DFT results

* amorphous HfO2 with 6.7 OH per nm², reaction O-H* + Hf(NMe2)4 → O-Hf(NMe2)3* + HNMe2 (Hf(NMe2)4 = tetrakis(dimethylamido)hafnium) at a full inhibitor layer of (dimethylamino)trimethylsilane (bound by SiMe3(NMe2) + H* → SiC3H9* + C2H7N; 2.5 per nm²), 1.19 nm² cell, gas at 10 Pa: transition-state theory on rev-vdW-DF2//r2SCAN+rVV10 (remark: not checked against measurements; a surface atom is drawn up, over an unknown barrier; one patch of a glass that a learned potential made; the top may be a constrained point on the way into the layer; with estimated vibrations) lg(k$_{rev}$/s⁻¹), T = 250 °C 6.0
* amorphous TiO$_{2}$ film surface with an areal OH density of 4.1/nm², reaction O-H* + Hf(NMe2)4 → O-Hf(NMe2)3* + HNMe2 (Hf(NMe2)4 = tetrakis(dimethylamido)hafnium), in-plane cell area 1.46 nm², pressure of the gas 10 Pa: transition-state theory on HSE06-D3(BJ)//r2SCAN+rVV10 (remark: r2SCAN+rVV10 missed its lab check on sticking probabilities; one patch of a glass that a learned potential made) lg(k$_{rev}$/s⁻¹), T = 250 °C 3.1, log10 of the reactive uptake coefficient at 250 °C 0.0
* a-Si$_{3}$N$_{4}$ with an areal density of 4.3 per nm² for NH$_{2}$ and 4.3 per nm² for NH, reaction N-H* + Hf(NMe2)4 → N-Hf(NMe2)3* + HNMe2 (Hf(NMe2)4 = tetrakis(dimethylamido)hafnium), in-plane cell area 1.16 nm², pressure of the gas 10 Pa: transition-state theory on HSE06-D3(BJ)//r2SCAN+rVV10 (remark: r2SCAN+rVV10 missed its lab check on sticking probabilities; crowded by its periodic images; includes a surface proton's move; its edge-sharing tetrahedra may be unusually reactive; one patch of a glass that a learned potential made; the slab has a lower form) lg(k$_{rev}$/s⁻¹), T = 250 °C 12.7
* bare C54-TiSi2(001), reaction C4H7O* → C3H7* + CO* at a full inhibitor layer of butanal (bound by butanal → C4H7O* + H*; 3.8 per nm²), 1.57 nm² cell: transition-state theory on optB88-vdW//r2SCAN+rVV10 (remark: r2SCAN+rVV10 missed its lab check on layers' densities and losses; the products may lie far above their lowest places; the slab has a lower form) lg(k$_{rev}$/s⁻¹), T = 250 °C 11.7
* bare Cu(111), reaction HfCp(NMe2)3 → C11H22HfN3* + H* (by C-H scission; HfCp(NMe2)3 = (cyclopentadienyl)tris(dimethylamido)hafnium) at a full inhibitor layer of trichloro(propyl)silane (bound by Si(nPr)Cl3 → SiC3H7Cl2* + Cl*; 2.0 per nm²), 1.48 nm² cell, gas at 10 Pa: transition-state theory on rev-vdW-DF2//r2SCAN+rVV10 (remark: not checked against measurements; a product has no bond to the surface, and might desorb; the inhibitors move aside, over an unknown barrier; with estimated vibrations) lg(k$_{rev}$/s⁻¹), T = 250 °C 8.2
* amorphous Al$_{2}$O$_{3}$ film surface with an areal OH density of 7.2/nm², reaction C3H9OSi* + H2 → C3H10OSi + H* at a full inhibitor layer of chlorotrimethylsilane (bound by SiMe3Cl + H* → SiC3H9* + HCl; 2.7 per nm²), in-plane cell area 1.11 nm², pressure of the gas 10 Pa: transition-state theory on ωB97M-V//r2SCAN+rVV10 (remark: r2SCAN+rVV10 missed its lab check on layers' densities and losses; one patch of a glass that a learned potential made; other bonds change too; the slab has a lower form) lg(k$_{rev}$/s⁻¹), T = 250 °C 6.4, Arrhenius activation energy of the gaseous product's desorption step, 250 °C 1.25 eV, log10 of the first-order rate constant for desorption of the gaseous product in s⁻¹ at 250 °C 6.4
* amorphous Ta$_{2}$O$_{5}$ film surface with an areal OH density of 4.7/nm², reaction pyridine → C5H5N(H)* (in which the surface's O-H bond parts, with what it took from the surface in brackets), in-plane cell area 1.27 nm², pressure of the gas 10 Pa: transition-state theory on HSE06-D3(BJ)//r2SCAN+rVV10 (remark: r2SCAN+rVV10 missed its lab check on sticking probabilities; from a constrained structure, not a true saddle; one patch of a glass that a learned potential made; the product isn't quite the equation's; the slab has a lower form; with estimated vibrations) lg(k$_{rev}$/s⁻¹), T = 250 °C 12.5
* bare W(110), reaction C4H9* + NH3 → C4H10 + NH2* at a full inhibitor layer of butanethiol (bound by BuSH → C4H9* + S* + ½ H2; 2.7 per nm²), 1.48 nm² cell, gas at 10 Pa: transition-state theory on optB88-vdW//r2SCAN+rVV10 (remark: r2SCAN+rVV10 missed its lab check on layers' densities and losses) lg(k$_{rev}$/s⁻¹), T = 250 °C -4.9, Arrhenius activation energy of the gaseous product's desorption step, 250 °C 0.50 eV, log10 of the first-order rate constant for desorption of the gaseous product in s⁻¹ at 250 °C 10.8, log10 of the reactive uptake coefficient at 250 °C -8.1
* hydroxylated wurtzite ZnO(0001), with 5.6 bridging OH per nm², reaction O-H* + RuO4 → O-RuO3(OH)*, 1.08 nm² cell, gas at 10 Pa: transition-state theory on optB88-vdW//r2SCAN+rVV10 (remark: r2SCAN+rVV10 missed its lab check on sticking probabilities; a higher saddle may lie on the way; other bonds change too; the path was followed in a higher electronic state; the polar slab has an unscreened field) lg(k$_{rev}$/s⁻¹), T = 250 °C 10.3
* amorphous SiO$_{2}$ film surface with an areal OH density of 4.1/nm², reaction [C4H9O3P]H* + Hf(NMe2)4 → [C4H9O3P]Hf(NMe2)3* + HNMe2 (Hf(NMe2)4 = tetrakis(dimethylamido)hafnium) at a full inhibitor layer of butylphosphonic acid (bound by BuPO3H2 + OH* → PC4H10O3* + H2O; 3.4 per nm²), in-plane cell area 1.45 nm², pressure of the gas 10 Pa: transition-state theory on rev-vdW-DF2//r2SCAN+rVV10 (remark: not checked against measurements; a chelated product may be lower; from a constrained structure, not a true saddle; one patch of a glass that a learned potential made; the slab has a lower form; the top may be a constrained point on the way into the layer; with estimated vibrations) lg(k$_{rev}$/s⁻¹), T = 250 °C -4.2
* bare Ru(0001) surface, reaction Ru(chd)(CO)3 → Ru(chd)(CO)2* + CO* (Ru(chd)(CO)3 = tricarbonyl(1,3-cyclohexadiene)ruthenium) at a full inhibitor layer of trimethoxy(propyl)silane (bound by Si(nPr)(OMe)3 → SiC6H15O3* + ½ H2; 1.9 per nm²), less one molecule per cell,, in-plane cell area 1.57 nm², pressure of the gas 10 Pa: transition-state theory on r2SCAN+rVV10 (remark: not checked against measurements; an unconfirmed saddle; with estimated vibrations) lg(k$_{rev}$/s⁻¹), T = 250 °C 8.5, log10 of the reactive uptake coefficient at 250 °C 0.0
* hydroxylated monoclinic ZrO2(-111), with 4.5 bridging OH per nm², reaction O-H* + HfCp(NMe2)3 → O-Hf(C5H5)(NMe2)2* + HNMe2 (HfCp(NMe2)3 = (cyclopentadienyl)tris(dimethylamido)hafnium), 1.33 nm² cell, gas at 10 Pa: transition-state theory on optB88-vdW//r2SCAN+rVV10 (remark: r2SCAN+rVV10 missed its lab check on sticking probabilities; a lower, reacted state exists) lg(k$_{rev}$/s⁻¹), T = 250 °C -11.4, log10 of the reactive uptake coefficient at 250 °C 0.0
* bare Mo(110) surface, reaction Mo(MeCp)(CO)2(NO) → O* + C8H7MoNO2* (Mo(MeCp)(CO)2(NO) = dicarbonyl(methylcyclopentadienyl)(nitrosyl)molybdenum) at a full inhibitor layer of bis(dimethylamino)dimethylsilane (bound by SiMe2(NMe2)2 → SiC6H17N2* + ½ H2; 2.0 per nm²), less one molecule per cell,, in-plane cell area 1.54 nm², pressure of the gas 10 Pa: transition-state theory on r2SCAN+rVV10 (remark: not checked against measurements; from a constrained structure, not a true saddle; with estimated vibrations) lg(k$_{rev}$/s⁻¹), T = 250 °C -14.4, log10 of the reactive uptake coefficient at 250 °C 0.0
* bare Co(0001) surface, reaction MoCl5 → MoCl5* (between the inhibitors) at a full inhibitor layer of acetic acid (bound by AcOH → C2H3O2* + ½ H2; 6.8 per nm²), less one molecule per cell,, in-plane cell area 1.47 nm², pressure of the gas 10 Pa: transition-state theory on r2SCAN+rVV10 (remark: not checked against measurements; from a constrained structure, not a true saddle; other bonds change too; the inhibitors move aside, over an unknown barrier; the top may be a constrained point on the way into the layer; with estimated vibrations) lg(k$_{rev}$/s⁻¹), T = 400 °C 2.9
* H-passivated Si(100)-2×1 with each dimer atom bonded to one H, reaction Si-H* + MoOF4 → Si-F* + MoHOF3, in-plane cell area 1.18 nm², pressure of the gas 10 Pa: transition-state theory on HSE06-D3(BJ)//r2SCAN+rVV10 (remark: r2SCAN+rVV10 missed its lab check on sticking probabilities) lg(k$_{rev}$/s⁻¹), T = 250 °C 3.6, log10 of the reactive uptake coefficient at 250 °C -9.4
* clean TiN (100) facet, reaction MoOF4 → MoOF3* + F* at a full inhibitor layer of aniline (bound by aniline → C6H6N* + ½ H2; 4.5 per nm²), in-plane cell area 1.78 nm², pressure of the gas 10 Pa: transition-state theory on rev-vdW-DF2//r2SCAN+rVV10 (remark: not checked against measurements; from a constrained structure, not a true saddle; other bonds change too; the inhibitors move aside, over an unknown barrier; the top may be a constrained point on the way into the layer; with estimated vibrations) lg(k$_{rev}$/s⁻¹), T = 400 °C -11.6
* native-oxide model for ruthenium consisting of a disordered RuO$_{2}$ layer on Ru(0001) with 3.8 OH per square nanometre, reaction O-H* + SiMe3(NMe2) → O-SiMe3* + HNMe2 (SiMe3(NMe2) = (dimethylamino)trimethylsilane), in-plane cell area 1.57 nm², pressure of the gas 10 Pa: transition-state theory on r2SCAN+rVV10 (remark: this method missed its lab check on sticking probabilities; a structure isn't fully relaxed; its electronic state is in doubt; one patch of a glass that a learned potential made; other bonds change too; with estimated vibrations) lg(k$_{rev}$/s⁻¹), T = 250 °C -3.4, log10 of the reactive uptake coefficient at 250 °C -0.6
* Cu2O(100) with 5.6 bridging OH per nm² (a model of copper's native oxide), reaction [C5H7O2]* + Hf(NMe2)4 → NMe2* + [C5H7O2]Hf(NMe2)3* (Hf(NMe2)4 = tetrakis(dimethylamido)hafnium) at a full inhibitor layer of acetylacetone (enol) (bound by Hacac + OH* → C5H7O2* + H2O; 2.8 per nm²), 1.43 nm² cell, gas at 10 Pa: transition-state theory on HSE06-D3(BJ)//r2SCAN+rVV10 (remark: not checked against measurements; a surface atom is drawn up, over an unknown barrier; from a constrained structure, not a true saddle; in the adsorbed product the ligand only bridges to the surface; with estimated vibrations) lg(k$_{rev}$/s⁻¹), T = 250 °C 0.1
* 4H-SiC(0001), with one H on each top Si atom, reaction Si-H* + MoOCl4 → Si-(MoOCl4·H)*, 0.98 nm² cell, gas at 10 Pa: transition-state theory on optB88-vdW//r2SCAN+rVV10 (remark: r2SCAN+rVV10 missed its lab check on sticking probabilities; on the hexagonally stacked one of this polytype's two terraces) lg(k$_{rev}$/s⁻¹), T = 250 °C -1.5
* bare Pt(111) surface, reaction Mo(C6H6)2 → C12H11Mo* + H* (by C-H scission), in-plane cell area 1.07 nm², pressure of the gas 10 Pa: transition-state theory on r2SCAN+rVV10 (remark: this method missed its lab check on sticking probabilities; crowded by its periodic images; its electronic state is in doubt) lg(k$_{rev}$/s⁻¹), T = 250 °C 3.7, log10 of the reactive uptake coefficient at 250 °C 0.0
* bare NiAl(110), reaction [C6H6N]* + MoCl5 → Cl* + [C6H6N]MoCl4 at a full inhibitor layer of aniline (bound by aniline → C6H6N* + ½ H2; 4.3 per nm²), 0.92 nm² cell, gas at 10 Pa: transition-state theory on r2SCAN+rVV10 (remark: not checked against measurements; a lower path may exist; from a constrained structure, not a true saddle; other bonds change too; the top may be a constrained point on the way into the layer; with estimated vibrations) lg(k$_{rev}$/s⁻¹), T = 400 °C -7.1
* amorphous WO$_{3}$ with 4.1 OH/nm² (model of the native oxide on W), reaction [C4H12NSi]H* + MoO2Cl2 → [C4H12NSi]MoO2Cl* + HCl at a full inhibitor layer of bis(dimethylamino)dimethylsilane (bound by SiMe2(NMe2)2 + 2 H* → SiC4H13N* + C2H7N; 2.0 per nm²), in-plane cell area 1.46 nm², pressure of the gas 10 Pa: transition-state theory on HSE06-D3(BJ)//r2SCAN+rVV10 (remark: not checked against measurements; a product has no bond to the surface, and might desorb; from a constrained structure, not a true saddle; one patch of a glass that a learned potential made; other bonds change too; the reference layer relaxed to a lower form; with estimated vibrations) lg(k$_{rev}$/s⁻¹), T = 400 °C 8.7
* wurtzite CoO(0001) with 5.7 bridging OH per nm² (a model of cobalt's native oxide), reaction Ru(EtCp)2 → C14H17Ru* + H* (by C-H scission, and then H2O leaves to the gas; Ru(EtCp)2 = bis(ethylcyclopentadienyl)ruthenium) at a full inhibitor layer of aniline (bound by aniline + OH* → C6H6N* + H2O; 3.6 per nm²), less one molecule per cell,, 1.40 nm² cell, gas at 10 Pa: transition-state theory on optB88-vdW//r2SCAN+rVV10 (remark: not checked against measurements; an unconfirmed saddle; other bonds change too; the reference layer relaxed to a lower form; this method nearly closes the oxide's gap; with estimated vibrations) lg(k$_{rev}$/s⁻¹), T = 250 °C 10.0